Calculated properties

formula	symmetry	system	method	remark	result
quartz (silica)	P3_221	F-on-O substitution paired with a P-on-Si substitution, charge -1, spin 1/2, about C1 symmetry, nucleus: F with 1 Si at 1.69 Å, part of the defect, 2.64 Å from the atom with the most spin	PBEsol on HSE06 geometries	this charge is never the stable one; in a test radical the isotropic part was over 25% off the all-electron value	a_iso(¹⁹F) 130 MHz; ¹⁹F axial hyperfine parameter (A∥ − a_iso)/2 65.2 MHz
3C-silicon carbide	-	F-on-C substitution, 3C polytype, charge +2, spin 1/2, about C3v symmetry, nucleus: F with 1 Si at 1.82 Å, part of the defect, 2.35 Å from the atom with the most spin	DD-PBE0 on HSE06 geometries	probably depends on the cell's size	a_iso(¹⁹F) 1050 MHz; ¹⁹F axial hyperfine parameter (A∥ − a_iso)/2 4.81 MHz; net unpaired spin inside the atomic Voronoi polyhedron 0.047 electrons
beta-gallium oxide	-	F-on-O substitution paired with a Ga vacancy defect, charge 0, spin 1, on the Ga site with 4 O at a mean 1.84 Å and the O site with 3 Ga at a mean 1.91 Å, about C1 symmetry, nucleus: F with 2 Ga at 1.95 to 1.97 Å, part of the defect, 6.33 Å from the atom with the most spin	HSE06 hybrid DFT	in a test radical the isotropic part was over 25% off the all-electron value	a_iso(¹⁹F) -0.09 MHz; ¹⁹F axial hyperfine parameter (A∥ − a_iso)/2 1.22 MHz
m-hafnium oxide	-	C-on-O substitution paired with an interstitial F atom, charge 0, spin 1/2, on the O site with 3 Hf at a mean 2.08 Å, about C1 symmetry, nucleus: F with 3 Hf at 2.17 to 2.45 Å and 1 O at 2.48 Å, part of the defect, 2.53 Å from the atom with the most spin	DD-PBE0 on HSE06 geometries	a lower, rearranged state exists	a_iso(¹⁹F) 151 MHz; ¹⁹F axial hyperfine parameter (A∥ − a_iso)/2 35.3 MHz; net unpaired spin inside the atomic Voronoi polyhedron 0.028 electrons
IGZO (InGaZnO4)	P2/m	interstitial F atom, Ga and Zn ordered in rows, charge 0, spin 1/2, about Cs symmetry, nucleus: F with 2 Zn at 1.93 Å and 1 Ga at 2.03 Å, part of the defect, 2.31 Å from the atom with the most spin	DD-PBE0 on HSE06 geometries	-	a_iso(¹⁹F) 94.6 MHz; ¹⁹F axial hyperfine parameter (A∥ − a_iso)/2 57.6 MHz; net unpaired spin inside the atomic Voronoi polyhedron 0.027 electrons
wurtzite gallium nitride	P6_3mc	Ga vacancy defect paired with an interstitial F atom, charge +1, spin 3/2, about C3v symmetry, nucleus: F with 1 N at 1.46 Å, part of the defect, 2.58 Å from the atom with the most spin	HSE06 hybrid DFT	a state with opposed spins is lower; the ground state is unsure; in a test radical the isotropic part was over 25% off the all-electron value	a_iso(¹⁹F) 165 MHz; ¹⁹F axial hyperfine parameter (A∥ − a_iso)/2 -11.0 MHz